r²SCAN predicts that the (121) orthorhombic Sr3AsN surface (space group Pnma) has a surface energy σ of 0.72 J m⁻².
r²SCAN gives tetragonal Ba3AlO5 (space group I4/mcm) a formation energy per atom of -2.84 eV/atom.